First-principles data

formula, symmetry, system, functional, remark, result
a-HfO2 with an OH site density of 6.7 sites/nm², -, "benzotriazole adsorbed, 1.19 nm² supercell, gas pressure 10 Pa", transition-state theory on HSE06-D3(BJ)//r²SCAN+rVV10, not checked against measurements; one patch of a glass that a learned potential made, "log10 of the equilibrium fractional coverage by the intact molecule, ignoring reactions (250 °C) 0.0"
α-cristobalite SiO2(101) with 4.9 single silanols per nm², -, "C atom (in C6H20Hf2N3O3; bonded to 3 H and N; one of 6 alike) of the adsorbed product of the step Hf-O-H* + Hf(NMe2)4 → Hf-O-Hf(NMe2)3* + HNMe2 (earlier: HfCl4 binds at O-H and loses Cl as HCl, then H2O replaces the grafted group's Cl with OH, releasing HCl (three times)), coverage 0.61 per nm²", HSE06 ΔSCF on r²SCAN+rVV10 geometries, "its lab check passed, but had no case like this; the product may have lower forms", "core-level C 1s binding energy (from the vacuum level of the adsorbate-free surface, calibrated to one measured line) 290.76 eV"
isolated system of one neutral titanium atom and one neutral rubidium atom, -, "lowest-energy state found, with respect to the isolated atoms", scalar-relativistic PBE0, not checked against measurements, interaction energy (2 Å apart) 2.749 eV; interaction energy (2.2 Å apart) 1.269 eV; interaction energy (2.4 Å apart) 0.512 eV; interaction energy (2.6 Å apart) 0.060 eV; interaction energy (2.8 Å apart) -0.230 eV
the gas-phase abstraction GaF3 + SiH3 → GaF2 + SiH3F, -, -, ωB97M-V//ωB97X-D3(BJ), -, Eckart tunneling factor at the highest transition state (100 °C) 1; Eckart tunneling factor at the highest transition state (200 °C) 1; Eckart tunneling factor at the highest transition state (300 °C) 1; Eckart tunneling factor at the highest transition state (400 °C) 1
asymmetric Σ3 (441)//(225) tilt boundary about [1-10] in BCC Mo, -, -, GGA-PBEsol, the same calculation in r2SCAN missed its lab check, grain boundary energy 1.834 J/m²
single In atom on a suspended 1T-PtSe2 monolayer containing a single Pt vacancy, -, -, RPBE on r²SCAN+rVV10 geometries, the same calculation in r2SCAN+rVV10 missed its lab check; may not be converged, energy relative to the free atom (at the transition state for passing through) -0.47 eV; energy relative to an adatom on the pristine sheet (at the transition state for passing through) 0.63 eV
bare copper(111), -, "AlCl3 adsorbed on a full inhibitor layer of butanethiol (bound by BuSH → C4H9S* + ½ H2; 6.1 per nm²), 1.48 nm² supercell, gas pressure 10 Pa", transition-state theory on optB88-vdW//r²SCAN+rVV10, not checked against measurements; with estimated vibrations, "log10 of the equilibrium fractional coverage by the intact molecule, ignoring reactions (250 °C) -7.8"
zinc(II) oxide (ZnO), -, "As substituting for O, electrically neutral, paramagnetic with 1 unpaired e⁻", HSE, -, on-site force constant of As (softest direction) 9.0 eV/Å²; on-site force constant of As (intermediate direction) 11.9 eV/Å²; on-site force constant of As (stiffest direction) 13.5 eV/Å²
amorphous In-Zn-O with In:Zn = 1:3, -, "In atom (bonded to 5 O at 2.08 to 2.33 Å), sample 3, generated by quenching, no defect introduced", r²SCAN, "such values missed their lab check, which had only other elements; a learned potential made the glass", quadrupole coupling C_Q of ¹¹⁵In -272 MHz; field-gradient asymmetry η 0.07
otherwise clean Si(001)-2×1 with in-plane strain ε∥ = +3.0%, -, "reaction SiH2* → SiH* + H* (decomposition of an adsorbed fragment; the group's H moves to a surface Si atom that is two bonds from its site) bridging the two atoms of one dimer (Si and Si), 2.51 nm² slab cell", rev-vdW-DF2//r²SCAN+rVV10, r2SCAN+rVV10 missed its lab check on barriers; a bare dimer is flat rather than buckled in some state; on this stretched face a flat dimer may be lower; the path was followed in a higher electronic state, activation barrier 1.07 eV; reverse barrier 0.84 eV
gas-phase electron-impact dissociative ionization InCl3(CO) + e⁻ → Cl⁺ + InCl2(CO) + 2e⁻, -, -, r²SCAN-D4//ωB97X-D3(BJ), not checked against measurements, thermochemical threshold energy at 0 K 16.80 eV
Lu3Ni6Si2, No. 229, r2SCAN-relaxed structure, PBEsol + Boltzmann transport with a constant mean free path, the same calculation in r2SCAN missed its lab check, apparent carrier density from the size of the mean Hall coefficient at 295 K 0.896 ×10²² cm⁻³; Hall mobility at 295 K per nm of mean free path 1.67 cm²/(V s)
amorphous Si3N4 with 4.3 NH2 and 4.3 NH per nm², -, "reaction N-[C3H7Cl2Si]* + MoCl5 → N-MoCl4* + [C3H7Cl2Si]Cl at a full inhibitor layer of trichloro(propyl)silane (bound by Si(nPr)Cl3 + H* → SiC3H7Cl2* + HCl; 2.6 per nm²), less one molecule per cell,, 1.16 nm² cell", optB88-vdW//r²SCAN+rVV10, not checked against measurements; its edge-sharing tetrahedra may be unusually reactive; one patch of a glass that a learned potential made; the separated products may be too high; the slab has a lower form, reaction energy (from the separated reactants to the separated products) -1.43 eV
Lu5Ir3, No. 193, r2SCAN-relaxed structure, r²SCAN, -, mean Fermi velocity 3.84 ×10⁵ m/s
otherwise H-covered 4H-SiC(000-1) with bilayer steps, -, "reaction H2O(g) → OH* + H* (dissociative adsorption; OH goes to the Si atom and H to the C atom) at an atom of a step's edge and a top atom bonded to it (bare Si and bare C), 2.62 nm² cell", ωB97M-V//r²SCAN+rVV10, not checked against measurements, adsorption energy before reaction (negative if bound) -1.03 eV; reaction energy (from the separated reactants to the product) -3.95 eV
product complex of the gas-phase ligand exchange Ru(Me-amd)2(CO)2 + Si2H6 → RuH(Me-amd)(CO)2 + CH3NC(CH3)N(CH3)SiH2SiH3, -, "singlet; Me-amd: N,N'-dimethylacetamidinate", PW6B95-D3(BJ)//ωB97X-D3(BJ), not checked against measurements, enthalpy at 298 K relative to the separated reactants -70.0 kJ/mol
Ta on W's site in free-standing monolayer 2H-WTe2, -, -, rev-vdW-DF2, such values missed their lab check, transition level above valence band (0/-1) 0.35 eV; transition level below conduction band (0/-1) 0.74 eV; transition level relative to the vacuum level (0/-1) -4.54 eV
theta-aluminium oxide, -, "N substituting for O adjacent to the O vacancy, at the lowest point of the migration energy curve", r²SCAN, a rival form or path lies close; not checked against measurements, "relaxation volume (charge +1, Fermi level at the valence band top) 3.3 Å³; relaxation volume (charge +1, Fermi level at the conduction band bottom) 10.5 Å³"
clean (0001) surface of ruthenium, -, "surface Ru atom (bonded to H and 9 Ru; level with the adsorbate-free surface's top heavy atom; one of 4 alike) beside reacted Ru(EtCp)2 (split into C14H16Ru (on Ru) and 2 × H (on Ru)), areal coverage of 0.99 per square nanometer", r²SCAN+rVV10, other products may be lower, bond length Ru-H 1.86 Å; shortest bond length Ru-Ru 2.58 Å; longest bond length Ru-Ru 2.74 Å
the reaction SiClF3* → SiClF2* + F* on Si-terminated MnP-type RhSi(011) (axes b < a < c), -, -, harmonic transition-state theory on RPBE//rev-vdW-DF2, "the reactant is unbound in this method, so this means little", log10 of the forward rate constant in s⁻¹ (200 °C) 1.0; log10 of the forward rate constant in s⁻¹ (300 °C) 2.9; log10 of the forward rate constant in s⁻¹ (400 °C) 4.3
amorphous indium gallium zinc oxide with an atomic ratio of In:Ga:Zn = 2:1:1, -, "Ga atom (neighbours O at 1.85, 1.92, 1.92 and 1.95 Å; H at 1.90 Å; nearest metal In at 2.99 Å; 1.9 Å from the defect) at interstitial H (charge -1; as H on metal; nearest metals Ga at 1.9 Å, In at 2.0 Å, Zn at 2.5 Å, In at 3.0 Å and In at 3.1 Å)", LAK ΔSCF on r²SCAN geometries, "not checked against measurements; a learned potential made the glass; usually not the lowest form at this charge; without the cell's charged background, about 0.2 eV higher per unit of positive charge", core-level Ga 2p binding-energy shift (relative to its element's mean in the defect-free film) 0.09 eV
amorphous indium gallium zinc oxide with an atomic ratio of In:Ga:Zn = 5:1:3, -, "O atom (bonded to 1 Ga and 2 Zn; 2.65 Å from the defect) at an O vacancy holding one H (charge -1; as H on metal; the missing O was bonded to 1 Ga and 2 Zn; nearest metals Zn at 2.0 Å, Zn at 2.0 Å, Ga at 2.1 Å, In at 2.6 Å and Ga at 3.3 Å)", HSE06 on r²SCAN geometries, "such values missed their lab check; a learned potential made the glass; metals trap two of the electrons, and in HSE06 such forms are almost never as stable as charge +1", quadrupole coupling C_Q of ¹⁷O 4.54 MHz
underdense amorphous InGaZnO4 of density 5.53 g/cm³, -, "O atom (bonded to 2 In, 1 Ga and 1 Zn; 2.79 Å from the defect) at interstitial H (charge -1; as H on metal; nearest metals Zn at 1.6 Å, Zn at 2.0 Å, Zn at 2.6 Å, Ga at 3.1 Å and Ga at 3.2 Å)", r²SCAN, "not checked against measurements; a learned potential made the glass; usually not the lowest form at this charge; without the cell's charged background, about 0.2 eV higher per unit of positive charge; with the core hole its sign may differ", initial-state O 1s binding-energy shift (relative to its element's mean in the defect-free film) 0.02 eV; initial-state O 1s binding-energy shift (relative to the same atom without the defect) -0.49 eV
"substrate-free Hf0.5Zr0.5O2 film with a thickness of 8 cation layers, cut parallel to the (011) plane of the polar Pca21 crystal", -, "polar axis along c, alternating Hf/Zr layers, substitution of 2 Cl for one O, 1 per face per 37 Å² cell, face polarity labels taken from the as-cut slab", r²SCAN+rVV10, "not checked against measurements; the film left that phase as it relaxed, and what it became depends on the search", change from the bulk in the spacing between cation layers 1 and 2 (counted from the polarization's positive face) -15.1 %; change from the bulk in the spacing between cation layers 2 and 3 (counted from the polarization's positive face) 9.8 %; change from the bulk in the spacing between cation layers 3 and 4 (counted from the polarization's positive face) -4.1 %; change from the bulk in the spacing between cation layers 4 and 5 (counted from the polarization's positive face) 3.6 %; change from the bulk in the spacing between cation layers 5 and 6 (counted from the polarization's positive face) -2.3 %; change from the bulk in the spacing between cation layers 6 and 7 (counted from the polarization's positive face) 7.8 %
freestanding (010)-oriented monoclinic ZrO2 (P21/c) thin film with a thickness of 6 cation layers, -, "both surfaces substituted, each with 1 × (3 O → 2 N) per 27 Å²", r²SCAN+rVV10, not checked against measurements, "mean bond length in cation layer 1 (counted from the surface, mean of both faces) 2.071 Å; mean bond length in cation layer 2 (counted from the surface, mean of both faces) 2.149 Å; mean bond length in cation layer 3 (counted from the surface, mean of both faces) 2.144 Å"
gaseous ZrFCl2⁻, -, "singlet, anion of: dichlorofluorozirconium", ωB97X-D3(BJ), a ground state's spin is unsure, Zr-F distance 1.930 Å; Zr-Cl distance (center to ligand) 2.404 Å; Cl-Zr-Cl angle 128 degrees; Cl-Zr-F angle 116 degrees
carbon dangling bond with three silicon back bonds near the interface between SiO2 and the polar surfaces of 4H-SiC, -, "0.8 Å into the 4H-SiC from interface 2, the C face, (000-1), of 4H-SiC against SiO2, total charge 0, reaction: C• + HF → C-F + H", RPBE + transition-state theory with a kT/h prefactor, one path at one site in one model; not checked against measurements, log10 of the zero-point-corrected forward rate per second (at 125 °C) -13.8; log10 of the zero-point-corrected forward rate per second (at 400 °C) -2.7; log10 of the zero-point-corrected reverse rate per second (at 125 °C) 1.1; log10 of the zero-point-corrected reverse rate per second (at 400 °C) 6.2
gas-phase dissociative electron attachment e⁻ + ZrCl3(OSiMe3) → ZrCl3⁻ + OSiMe3, -, -, r²SCAN-D4//ωB97X-D3(BJ), not checked against measurements; a ground state's spin is unsure, thermochemical threshold energy at 0 K 4.35 eV
W_Al at the (112)[1-10] symmetric tilt grain boundary in θ-CuAl2, -, one solute per 0.83 nm² of boundary area, r²SCAN, not checked against measurements, segregation energy from a substitutional site in bulk CuAl2 (negative if bound) (most stable site) -0.65 eV
O3≡Si• dangling bond near the SiO2/Si(110) interface, -, "4.3 Å into the amorphous SiO2 from interface 2, total charge 0, reaction: Si• + HF → Si-F + H", r²SCAN, "one path at one site in one model; the released atom ends up bonded, not free; may include a change elsewhere in the stack; not checked against measurements", energy of the transition state relative to the neutral dangling bond alone and HF in the gas 0.32 eV; reaction energy from separated reactants to separated products -1.03 eV
gaseous Ir(CO)(CNMe), -, name: carbonyl(methyl isocyanide)iridium, ωB97M-V//ωB97X-D3(BJ), -, Ir 5d share of the extra electron's orbital in the relaxed anion 73 %; Ir 6s share of the extra electron's orbital in the relaxed anion 24 %; root-mean-square radius of the extra electron's orbital in the relaxed anion 1.4 Å
In–O bond cleavage in the indium silicate cluster model [In(OH)3–OSi(OH)3]⁻ by aqueous H3PO4, -, "extra explicit waters: 3, etchant: 1 M, path: new group binds to the metal first", PBE0-D3(BJ)/SMD//B3LYP-D4, "this method missed its lab check; the metal has fewer neighbors than in many solids, so may react far more easily than its film; the metal may hold too few waters; ωB97M-V's barriers on metals are below measured ones; forms with a further bridge, which can be much lower, were left out", "Gibbs energy barrier at 25 °C (largest rise from the reactants or any minimum reached first, even off the path) 34.3 kJ/mol; log10 of the Eyring rate per bond in s⁻¹ (25 °C, 1 mol/L of etchant) 6.8"